{"compound": "the aqueous cleavage of the B-N bond of B(OH)2-NHSiH3 (a cluster model of SiBN) by water", "system": "3 further explicit waters, in pure water, associative path", "method": "DLPNO-CCSD(T)/CBS//B3LYP-D4 plus ωB97M-V/SMD solvation", "remark": "this method missed its lab check", "Gibbs energy barrier at 25 °C (largest rise from the reactants or any minimum reached first) [kJ/mol]": 96.1, "log10 of the Eyring rate per bond in s⁻¹ (25 °C, in pure water)": -4.0}
{"compound": "Ga–P oxidation by HO2⁻(aq) in GaP modeled as the Ga(OH)2(H2O)-PH2 cluster", "system": "3 further explicit waters, etchant at 1 mol/L, multistep oxidation", "method": "r2SCAN-D4/SMD//B3LYP-D4", "remark": "this method missed its lab check; B3LYP-D4 and ωB97M-V disagree, so the saddle may be misplaced; the metal has fewer neighbors than in many solids, so may react far more easily than its film; the metal may hold too few waters; ωB97M-V's barriers on metals are below measured ones", "Gibbs energy barrier at 25 °C (largest rise from the reactants or any minimum reached first) [kJ/mol]": 56.9, "log10 of the Eyring rate per bond in s⁻¹ (25 °C, 1 mol/L of etchant)": 2.8}
{"compound": "aqueous cleavage of the Si-Si bond of SiH2(OH)-SiH2BH3⁻ (a cluster model of boron-doped silicon) by F⁻", "system": "3 further explicit waters, etchant at 1 mol/L, an alternative to the lowest path found, associative path", "method": "ωB97M-V/C-PCM//B3LYP-D4", "remark": "this method missed its lab check; rough, as a constrained structure stands in for a saddle; continuum solvation is poor at so high a charge", "Gibbs energy barrier at 25 °C (largest rise from the reactants or any minimum reached first) [kJ/mol]": 128.1}
{"compound": "aqueous cleavage of the Si-O bond of Si(CH2SiH3)(OH)2-OSiH3 (a cluster model of a low-k film or a silane's monolayer) by HF with H3O⁺", "system": "3 further explicit waters, etchant at 1 mol/L, its parts already together, an alternative to the lowest path found, associative path", "method": "ωB97M-V/SMD//B3LYP-D4", "remark": "this method missed its lab check", "Gibbs energy barrier at 25 °C (largest rise from the reactants or any minimum reached first) [kJ/mol]": 68.7}
{"compound": "Ge–Si bond cleavage in Ge(SiH3)(OH)2-SiH3 (a cluster model of SiGe) by F⁻ in aqueous solution", "system": "3 further explicit waters, etchant at 1 mol/L, associative path", "method": "ωB97M-V/SMD//B3LYP-D4", "remark": "this method missed its lab check; ωB97M-V's barriers for Ge and SiGe are far above those from measured etch rates", "Gibbs energy barrier at 25 °C (largest rise from the reactants or any minimum reached first) [kJ/mol]": 124.6, "log10 of the Eyring rate per bond in s⁻¹ (25 °C, 1 mol/L of etchant)": -9.0, "log10 of the second-order Eyring rate constant per bond in L mol⁻¹ s⁻¹ (25 °C, dilute limit)": -9.0}
{"compound": "hydrolytic Si–N scission by liquid H2O in a Si(OH)3-NH2 cluster representing silicon nitride", "system": "4 further explicit waters, in pure water, associative path", "method": "ωB97M-V/C-PCM//B3LYP-D4", "remark": "this method missed its lab check; ωB97M-V's Si-N barriers are far below those from measured etch rates", "Gibbs energy barrier at 25 °C (largest rise from the reactants or any minimum reached first) [kJ/mol]": 57.6, "log10 of the Eyring rate per bond in s⁻¹ (25 °C, in pure water)": 2.7}
{"compound": "the aqueous cleavage of the Si-O bond of Si(OSiH3)(OH)F-OSiH3 (a cluster model of SiO2) by OH⁻", "system": "3 further explicit waters, etchant at 1 mol/L, an alternative to the lowest path found, associative path", "method": "r2SCAN-D4/SMD//B3LYP-D4", "remark": "this method missed its lab check", "Gibbs energy barrier at 25 °C (largest rise from the reactants or any minimum reached first) [kJ/mol]": 55.1}
{"compound": "oxidation of the Si–H bond in the SiGe cluster model Si(GeH3)2(OH)–H by H2O2 in aqueous solution", "system": "3 further explicit waters, etchant at 1 mol/L, an alternative to the lowest path found, multistep oxidation", "method": "ωB97M-V/C-PCM//B3LYP-D4", "remark": "this method missed its lab check; probably too high, as this functional overestimates saddles with a long O-O bond", "Gibbs energy barrier at 25 °C (largest rise from the reactants or any minimum reached first) [kJ/mol]": 130.0}
{"compound": "Ti–N bond cleavage in Ti(OH)3-NHTi(OH)3 (a cluster model of an oxidized titanium nitride surface) by OH⁻ in aqueous solution", "system": "3 further explicit waters, etchant at 1 mol/L, hydrolysis", "method": "PBE0-D3(BJ)/SMD//B3LYP-D4", "remark": "this method missed its lab check; the metal has fewer neighbors than in many solids, so may react far more easily than its film; the metal may hold too few waters; ωB97M-V's barriers on metals are below measured ones; forms with a further bridge, which can be much lower, were left out", "Gibbs energy barrier at 25 °C (largest rise from the reactants or any minimum reached first) [kJ/mol]": 9.2, "log10 of the Eyring rate per bond in s⁻¹ (25 °C, 1 mol/L of etchant)": 11.2}
{"compound": "hydrolysis of the Ge–H bond in the germanium cluster model GeH(GeH3)(OH)–H in aqueous solution", "system": "3 further explicit waters, in pure water, direct path with no adduct", "method": "ωB97M-V/SMD//B3LYP-D4", "remark": "this method missed its lab check; ωB97M-V's barriers for Ge and SiGe are far above those from measured etch rates", "Gibbs energy barrier at 25 °C (largest rise from the reactants or any minimum reached first) [kJ/mol]": 163.2, "log10 of the Eyring rate per bond in s⁻¹ (25 °C, in pure water)": -15.8}
{"compound": "aqueous-phase hydrolysis by H2O of the Si–O bond of the SiO_xN_y model cluster Si(NH2)3-OSiH3", "system": "3 further explicit waters, in pure water, an alternative to the lowest path found, associative path", "method": "ωB97M-V/SMD//B3LYP-D4", "remark": "this method missed its lab check", "Gibbs energy barrier at 25 °C (largest rise from the reactants or any minimum reached first) [kJ/mol]": 82.8}
{"compound": "aqueous cleavage of the Si-N bond of Si(NH2)3-N(SiH3)2 (a cluster model of silicon nitride) by water (helped by NH4⁺)", "system": "3 further explicit waters, etchant at 1 mol/L, associative path", "method": "LC-ωPBE-D3(BJ)/SMD//B3LYP-D4", "remark": "this method missed its lab check; probably overstates the barrier, as another protonated group would leave first; another path, with a much lower barrier, may be taken instead; ωB97M-V's Si-N barriers are far below those from measured etch rates", "Gibbs energy barrier at 25 °C (largest rise from the reactants or any minimum reached first) [kJ/mol]": 76.7, "log10 of the Eyring rate per bond in s⁻¹ (25 °C, 1 mol/L of etchant)": -0.6}